Q: What does r2SCAN+rVV10 give for the reaction Zn-O + H2O → Zn-OH + H-O of one molecule with one Zn-O bond in amorphous Zn2SiO4 (at one 1.88 Å bond picked for a low transition state, with the attacked Zn bonded to 5 O, and the leaving O to 1 Si and 1 Zn at an angle of 145° to the bond, in the product) (remark: a learned potential made the glass; other bonds change too; the molecule falls apart with no barrier)?
A: The distance between the attacked Zn and the leaving O is 3.03 Å, the distance between the attacked Zn and the O of the molecule is 1.91 Å, the distance between the O of the molecule and the transferred H is 2.54 Å and the O···H distance (leaving atom to transferred atom) is 1.00 Å.

Q: What does transition-state theory on HSE06-D3(BJ)//r2SCAN+rVV10 give for MoO2Cl2 adsorbed on a full inhibitor layer of (dimethylamino)trimethylsilane (bound by SiMe3(NMe2) + H* → SiC3H9* + C2H7N; 0.7 per nm²) on methylated a-SiO2 slab modeling SiOCH, bearing 2.8 Si-CH3 groups and 1.4 OH groups per nm² (1.45 nm² of surface per supercell) (remark: not checked against measurements; one patch of a glass that a learned potential made; the slab may have a lower form; with estimated vibrations)?
A: The log10 k_des (k_des in s⁻¹) for desorption of the intact molecule at 250 °C is 11.5 and the log10 k_des (k_des in s⁻¹) for desorption of the intact molecule at 400 °C is 12.6.

Q: What does DD-PBE0 on HSE06 geometries give for a Co interstitial in diamond cubic elemental silicon (charge +1, spin 1, about Td symmetry, nucleus: Co with 10 Si at 2.42 to 2.74 Å, part of the defect and with the most spin)?
A: The spin-up minus spin-down electron count in the atom's Voronoi cell is 1.595 electrons.

Q: What does r2SCAN on r2SCAN+rVV10 geometries give for the reaction Si-O + H2O → Si-OH + H-O of one molecule with one Si-O bond in non-crystalline Hf2Si2O5N2 (a single typical 1.59 Å bond between the attacked Si (bound to 3 O, 1 N) and the leaving O (bound to 2 Si, bond angle 171°)) (remark: barely checked against measurements; a learned potential made the glass; other bonds change too; probably about 0.2 eV too low, to judge by coupled cluster on molecules; the search is unsure in glasses with a metal; the highest of 2 saddles; the attacked bond doesn't fully break; a higher saddle may lie on the way)?
A: The barrier height ΔE‡ relative to the infinitely separated molecule and glass is 1.26 eV.